The reaction MoCl5 → MoCl4* + Cl* at a full inhibitor layer of N,N-dimethylaniline (bound by PhNMe2 → C8H10N* + ½ H2; 2.0 per nm²), less one molecule per cell, on bare tungsten(110) (cell footprint 1.48 nm²) was studied in optB88-vdW//r2SCAN+rVV10 (remark: not checked against measurements), where its ΔE‡ relative to the separated reactants equals -6.15 eV, its activation barrier from the adsorbed state equals 0.13 eV, its ΔETS = ETS(with inhibitor) − ETS(without inhibitor), best site on each surface equals -0.15 eV and its reaction energy from the separated reactants to the adsorbed products equals -6.13 eV.
Within ωB97M-V//r2SCAN+rVV10, the reaction O-H* + HfCpCl3 → O-Hf(C5H5)Cl2* + HCl (HfCpCl3 = trichloro(cyclopentadienyl)hafnium) at a full inhibitor layer of acetic acid (bound by AcOH + OH* → C2H3O2* + H2O; 3.4 per nm²) on amorphous SiO₂ with 4.1 OH/nm² (cell footprint 1.45 nm²) (remark: not checked against measurements; an unconfirmed saddle; one patch of a glass that a learned potential made; the slab has a lower form) is found to have a ΔE‡ relative to the separated reactants of 0.48 eV, an activation barrier from the adsorbed state of 1.49 eV and a ΔETS = ETS(with inhibitor) − ETS(without inhibitor), best site on each surface of 0.83 eV.
The reaction [C5HF6O2]* + Ru(tmm)(CO)3 → [C5HF6O2]Ru(tmm)(CO)2* + CO (Ru(tmm)(CO)3 = tricarbonyl(trimethylenemethane)ruthenium) at a full inhibitor layer of hexafluoroacetylacetone (enol) (bound by Hhfac + NH2* → C5HO2F6* + NH3; 1.7 per nm²), less one molecule per cell, on amorphous Si3N4 with 4.3 NH2 and 4.3 NH per nm² (1.16 nm² cell) was studied in HSE06-D3(BJ)//r2SCAN+rVV10 (remark: not checked against measurements; its edge-sharing tetrahedra may be unusually reactive; one patch of a glass that a learned potential made; the slab has a lower form), where its ΔE‡ relative to the separated reactants equals 1.22 eV, its activation barrier from the adsorbed state equals 2.04 eV, its reaction energy from the separated reactants to the adsorbed products equals 0.70 eV and its reaction energy including product desorption, relative to the separated reactants equals 0.94 eV.
The reaction Ru(tmm)(CO)3 → Ru(tmm)(CO)2* + CO* (Ru(tmm)(CO)3 = tricarbonyl(trimethylenemethane)ruthenium) at a full inhibitor layer of pivalic acid (bound by tBuCOOH → C5H9O2* + ½ H2; 3.8 per nm²), less one molecule per cell, on bare ruthenium(0001) (cell footprint 1.57 nm²) was studied in optB88-vdW//r2SCAN+rVV10 (remark: not checked against measurements; the inhibitors move aside, over an unknown barrier; the top may be a constrained point on the way into the layer), where its ΔE‡ relative to the separated reactants equals -0.03 eV and its ΔETS = ETS(with inhibitor) − ETS(without inhibitor), best site on each surface equals 3.12 eV.